First-principles data

formula	space group	functional	remark	mixing enthalpy with respect to Cmmm NbPtPd4 and Cmmm NbPtAg4 [meV per atom]
monoclinic Nb2Pt2Ag3Pd5	Cm, #8	SCAN+rVV10	doubtful: it includes the strain energy of another functional's geometry	-42.21